DFT results

When the Au-adatom defect on free-standing monolayer GeS in the puckered phase is calculated with rev-vdW-DF2 (remark: such values missed their lab check), the charge-state transition level (+/0) referenced to the VBM is 0.51 eV, the charge-state transition level (+/0) under the CBM is 1.15 eV and the (+1/0) charge transition level relative to the vacuum level is -4.65 eV.
When the reaction Ru(CH2CHCHCH2)* + O* → Ru(CH2CHCHCH)* + OH* on Ru(10-15) is calculated with rev-vdW-DF2, the d(C–H) at the transition state for the bond being cleaved is 1.51 Å, the H-O separation at the saddle point for the nascent bond is 1.30 Å, the rigid-slab imaginary frequency at the first-order saddle point, given as a positive number is 1638 cm-1, the net Bader charge of the adsorbate at the transition state is -0.88 e and the ZPE difference between transition state and initial state is -0.13 eV.
When the perovskite polymorph of SrTiO3 ((111) film, -1% epitaxial strain, C2/c structure) is calculated with r2SCAN+rVV10 (remark: not checked against measurements; its symmetry isn't settled), the energy cost of straining the stress-free cell is 12.6 meV per formula unit and the average biaxial stress (+ tensile, − compressive) is -3.7 GPa.
When the gas-phase ion-pair formation e⁻ + ZnMe(NSi2H6) → Zn(NSi2H6)⁻ + CH3⁺ + e⁻ is calculated with r2SCAN-D4//ωB97X-D3(BJ) (remark: not checked against measurements), the reaction threshold energy from thermochemistry at 0 K is 11.15 eV.
When gaseous TiCp2Me (name: bis(cyclopentadienyl)(methyl)titanium) is calculated with binary-encounter-Bethe (BEB) theory on Hartree-Fock orbitals with an ωB97M-V threshold (remark: not checked against measurements; Hartree-Fock's electronic state may differ from DFT's), the total ionization cross section at an incident electron energy of 8 eV is 0.584 Å², the total ionization cross section at an incident electron energy of 10 eV is 1.65 Å², the total ionization cross section at an incident electron energy of 12 eV is 3.48 Å², the total ionization cross section at an incident electron energy of 15 eV is 6.21 Å², the total ionization cross section at an incident electron energy of 20 eV is 12.1 Å² and the total ionization cross section at an incident electron energy of 30 eV is 20.7 Å².
When molybdenum at an interstitial site in cubic C [Fd-3m] (electrically neutral) is calculated with r2SCAN meta-GGA, the dNN(Mo–C) is 1.74 Å, the bond-stretching force constant k between Mo and its nearest C neighbor is 43.9 eV/Å², the distance from Mo to each of its 2nd to 4th closest C neighbours is 1.84 Å, the bond-stretching force constant between molybdenum and each of its 2nd to 4th closest carbon atoms is 33.8 eV/Å², the Mo–C distance (5th nearest C atom) is 1.99 Å and the spring constant along the line from molybdenum to the 5th closest carbon atom is 19.3 eV/Å².
We ran r2SCAN meta-GGA on a Ga atom (with a share of the trapped electrons; neighbours O at 1.84, 1.84 and 2.00 Å; nearest metal Ga at 2.42 Å; 3.32 Å from the defect) at interstitial H (charge -1; as a hydroxyl; nearest metals Zn at 2.5 Å, Ga at 2.7 Å, In at 2.9 Å, Ga at 3.3 Å and Ga at 3.6 Å) in low-density non-crystalline InGaZnO4 (mass density 5.24 g/cm³) (remark: not checked against measurements; a learned potential made the glass; metals trap two of the electrons, and in HSE06 such forms are almost never as stable as charge +1; includes a lasting rearrangement of the glass; without the cell's charged background, about 0.2 eV higher per unit of positive charge; with the core hole its sign may differ) and found that its initial-state Ga 1s core-level binding energy shift relative to the Ga average in the defect-free film is 0.09 eV and its defect-induced initial-state shift in the Ga 1s binding energy of the same atom is 0.02 eV.
When tetragonal (P42/nmc) HfO2 with Y on 6.25% of the cation sites and Ta on 6.25% of the cation sites (clamped to the polar phase's (001) plane at 0% biaxial strain, in its own lowest orientation, one quasi-random Hf28Y2Ta2O64 cell) is calculated with r2SCAN+rVV10 (remark: the tetragonal cell is distorted, and is tetragonal only on average), the effective coordination of Y atoms is 7.5, the average bond length of Y is 2.303 Å, the effective coordination of Hf atoms is 6.5, the average bond length of Hf is 2.126 Å, the effective coordination of Ta atoms is 5.1 and the average bond length of Ta is 1.959 Å.
When a Cl atom (bonded to Ti; Cl-Ti 2.24 Å) of intact adsorbed TiCl4 on clean Si-Co-Si trilayer-terminated CoSi2(111) (areal coverage of 0.91 per square nanometer) is calculated with r2SCAN ΔSCF on r2SCAN+rVV10 geometries (remark: its lab check passed, but had no case like this; at best metastable, as a reacted form is lower), the EB(Cl 2p3/2) (EF = 0, calibrated to one experimental line) is 197.86 eV.
We ran r2SCAN-D4/SMD//B3LYP-D4 on the aqueous cleavage of the Hf-O bond of HfF3-OSi(OH)3 (a cluster model of a silicate of Hf) by water (hydrolysis pathway, in pure water, 3 extra water molecules treated explicitly) (remark: this method missed its lab check; rough, as its top isn't a saddle; the metal has fewer neighbors than in many solids, so may react far more easily than its film; the metal may hold too few waters; ωB97M-V's barriers on metals are below measured ones; forms with a further bridge, which can be much lower, were left out) and found that its Gibbs free energy of activation ΔG‡ at 25 °C for the greatest climb from the reactants or any previously reached minimum is 63.3 kJ mol⁻¹ and its per-bond log10 TST rate (rate in s⁻¹) in water alone at T = 25 °C is 1.7.
We ran r2SCAN meta-GGA on a Ga atom (bonded to 5 O; 3.75 Å from the defect) at an O vacancy (charge +2; the missing O was bonded to 1 In, 1 Ga and 1 Zn; nearest metals Zn at 2.0 Å, Ga at 2.5 Å, In at 2.5 Å, Zn at 3.2 Å and Ga at 3.6 Å) in amorphous In-Ga-Zn oxide (In:Ga:Zn = 4:2:3) (remark: such values missed their lab check; a learned potential made the glass) and found that its C_Q (e²qQ/h) of ⁷¹Ga is -17.2 MHz and its EFG tensor asymmetry is 0.57.
We ran HSE06 hybrid DFT on V_O near the a-HfO2/a-In3GaZn2O8 interface (d = 2.9 Å from interface 1 into a-In3GaZn2O8, first shell 2 Ga / 2 In, EF = EV (a-In3GaZn2O8), μ ref. O2 molecule) (remark: one site in one model; not checked against measurements) and found that its defect formation energy in charge state 0 is 3.54 eV.
When a substitutional fluorine impurity (F_O) in an amorphous oxide of In and Zn in the atomic ratio 5:1 (mean over sites, Fermi level at the conduction band minimum, against ½F2 and ½O2) is calculated with HISS (remark: a learned potential made the glass; not checked against measurements; some sites trap no further electrons), the formation energy in charge state +1 is -1.35 eV.
When the reaction Hf(CF3COO)* + F* + CF3COOH(g) → Hf(CF3COO)2* + HF(g) at a top Hf atom (originally bonded to 6 F) on (100) HfF4 (A = 1.52 nm² per surface cell) is calculated with r2SCAN+rVV10 (remark: not checked against measurements), the ligand-uptake reaction energy is -0.54 eV.
When a full inhibitor layer of acetic acid (bound by AcOH + OH* → C2H3O2* + H2O) on amorphous Ta2O5 surface bearing 4.7 OH groups per nm² (1.27 nm² supercell, coverage of 3.9 molecules/nm²) is calculated with optB88-vdW//r2SCAN+rVV10 (remark: r2SCAN+rVV10 missed its lab check on layers' densities and losses; one patch of a glass that a learned potential made; the slab has a lower form), the average reaction energy per molecule is -0.32 eV and the ΔE_rxn for re-adsorbing the most weakly bound molecule is -0.15 eV.
We ran r2SCAN+rVV10 on w-Ga0.75Sc0.25N:Al with Al at 8.33% of cation sites (zero pressure, one Ga32Sc12Al4N48 SQS) (remark: the same calculation in HSE06 missed its lab check) and found that its theoretical band gap (counting any defect levels) is 3.0 eV.